Computed values

Within WC, Y3IrZn2Al3 (space group P-62m) is found to have a DOS within ~0.2 eV of EF of 0.916 states/eV per atom.
NaP3 (space group R-3m) was studied in r2SCAN+D3(BJ) (remark: doubtful: it includes the strain energy of another functional's geometry), where its E_f equals 0.2 eV/atom.
Within rev-vdW-DF2, Ca2CuAuZn4Sn2 (space group Amm2) is found to have an E_f of -0.3 eV/atom.
Within PBEsol, MgCdSSe (space group P4/mmm) (remark: without LO-TO splitting) is found to have a maximum zone-center phonon frequency (no LO-TO splitting) of 230 1/cm.
KAcSeTe (space group R3m) was studied in BEEF-vdW (remark: without LO-TO splitting), where its maximum zone-center phonon frequency (no LO-TO splitting) equals 134 1/cm.
Within mBEEF, CaLaAu2 (space group Fm-3m) is found to have a calculated energy band gap of 0.0 eV.
Within WC, Sc3C2 (space group R-3c) is found to have a DOS within ~0.2 eV of EF of 0.723 states/eV per atom.
Within PBEsol, OsSi4Sb4 (space group P1) is found to have a bulk modulus B0 of 90 GPa.
Within PBEsol, Ca2PN3 (space group Cmc21) is found to have a calculated Eg (direct) of 2.537 eV.
Nb7Au (space group P4/mmm) was studied in GFN1-xTB (tight binding), where its lowest Γ-point phonon frequency excluding acoustic modes (imaginary reported as negative) equals 47.55 1/cm.
Within rSCAN, Cd3HgSb4AsP3 (space group Cm) is found to have a DOS within ~0.4 eV of EF of 0.367 states/eV per atom.
Sn2Si2CGe3 (space group Pmm2) was studied in HSE06, where its calculated energy band gap equals 0.0 eV.